PBEsol run on hydroxylated monoclinic HfO2(-111), with 2.3 terminal OH and 2.3 bridging OH per nm², band of the O-H stretch of OH bonded to Hf (one mode per cell) at the reacting site before the step O-H* + MoOCl4 → O-MoOCl3* + HCl, 1.3 nm² cell (remark: other bonds also changed, which the equation doesn't show) finished: d_avg of the bonds involved in the stretching mode = 0.972 Å
PBEsol run on a-SiO2 terminated by OH at an areal density of 4.1 nm⁻², band of the Si-O stretch of OH bonded to Si (the higher in wavenumber of 2 such; one mode per cell) at the reacting site after the step O-H* + O-Hf(OH)3* → (O)2Hf(OH)2* + H2O (earlier: HfCl4 binds at O-H and loses Cl as HCl, then H2O replaces the grafted group's Cl with OH, releasing HCl (three times)), 1.5 nm² cell (remark: one small patch, and a learned potential made the glass; the product may have lower forms) finished: d_avg of the bonds involved in the stretching mode = 1.596 Å
PBEsol run on Si(001)-2×1 surface with an Ge top layer, H-covered apart from the reacting site, band of the symmetric Ge-Si stretch of SiH2 bonded to two Ge (one mode per cell) at the reacting site before the step SiH2* → Si* + H2(g) (bridging the two atoms of one dimer (Ge and Ge)), 2.4 nm² cell finished: d_avg of the bonds involved in the stretching mode = 2.347 Å
r2SCAN+rVV10 run on a-InGaZnO4 terminated by OH at an areal density of 6.9 nm⁻², band of the Ga-O stretch of OH bonded to Ga (the higher in wavenumber of 2 such; one mode per cell) at the reacting site before the step O-H* + HfCl4 → O-HfCl3* + HCl, 1.2 nm² cell (remark: one small patch, and a learned potential made the glass) finished: d_avg of the bonds involved in the stretching mode = 1.789 Å, longitudinal Cartesian force constant between the bonded atoms = 19.8 eV/Å²
r2SCAN+rVV10 run on bare ruthenium (0001) substrate, band of the symmetric Ru-O stretch of OH bonded to three Ru (one mode per cell) at the reacting site after the step H2O → OH* + H* (H2O dissociates at a bond to H), 1.0 nm² cell (remark: the product may have lower forms) finished: d_avg of the bonds involved in the stretching mode = 2.176 Å, longitudinal Cartesian force constant between the bonded atoms = 3.9 eV/Å²
PBEsol run on β-Si3N4(0001) with 6.0 NH2 and 6.0 NH per nm², band of the N-H stretch of weakly hydrogen-bonded NH bonded to two Si (3 modes per cell) at the reacting site before the step N-H* + HfCl4 → N-HfCl3* + HCl, 1.5 nm² cell finished: d_avg of the bonds involved in the stretching mode = 1.040 Å
r2SCAN+rVV10 run on bare aluminum (111) substrate, band of the C-C stretch of CH bonded to two C (mixed with the bend of CH bonded to Al and two C; bend of CH bonded to two C and Ru; the 4th highest in wavenumber of 4 such; one mode per cell) at the reacting site after the step RuCp2 → Ru(C5H5)* + C5H5*, 1.1 nm² cell (remark: the product may have lower forms) finished: d_avg of the bonds involved in the stretching mode = 1.420 Å, longitudinal Cartesian force constant between the bonded atoms = 27.6 eV/Å², contribution of the assigned motion to the band = 26 %